Within PBE, HgInAl (F-43m) is found to have a ΔE_f of 0.17 eV atom⁻¹.
Within MACE-MPA-0 (machine-learned potential), MnCuAg2 (P4/mmm) (remark: not the ground state) is found to have a ΔE_f of 0.18 eV atom⁻¹.
Within LDA, CdZnNb2Se7 (C2) (remark: doubtful: it includes the strain energy of another functional's geometry) is found to have a ΔE_f of -0.40 eV atom⁻¹.
Rh4Ti3Al (Im-3m) was studied in PBEsol, where its ΔE_f equals -0.82 eV atom⁻¹.
Within PET-MAD-S 1.6 (machine-learned potential), In4Sb3As (P3m1) is found to have a ΔE_f of -0.25 eV atom⁻¹.
Within PET-OMat-S (machine-learned potential), CdTiBi2 (R-3m) is found to have a ΔE_f of 0.08 eV atom⁻¹.
Within PET-OMAD-S (machine-learned potential), Zr4SiC (Imma) is found to have a ΔE_f of -0.42 eV atom⁻¹.
W2S3Se (P3m1) was studied in r2SCAN (remark: doubtful: it includes the strain energy of another functional's geometry), where its ΔE_f equals -0.83 eV atom⁻¹.